Calculated properties

MnMoV4Nb2 (Cmmm, No. 65) | r2SCAN meta-GGA | density: 7.813 g/cm³ | mean distance to the nearest neighbour: 2.600 Å | lattice constant a: 6.053 Å | lattice constant b: 12.52 Å | lattice constant c: 3.033 Å | mean distance from Nb to its 14 nearest neighbours: 2.869 Å
PbYb (P4/mmm, No. 123) | r2SCAN meta-GGA | density: 11.15 g/cm³ | mean distance to the nearest neighbour: 3.366 Å | shortest distance between two atoms: 3.366 Å
Ga4InP3NSb (Cm, No. 8) | r2SCAN meta-GGA | density: 5.010 g/cm³ | mean distance to the nearest neighbour: 2.250 Å | lattice constant a: 12.77 Å | lattice constant b: 3.899 Å | lattice constant c: 9.521 Å | β of the conventional cell: 119.5 °
HgMgSe2 (I-42d) | DFT (PBEsol) | density: 5.779 g/cm³ | mean distance to the nearest neighbour: 2.592 Å | lattice constant a: 6.011 Å | lattice constant c: 12.18 Å | mean distance from Mg to its 4 nearest neighbours: 2.570 Å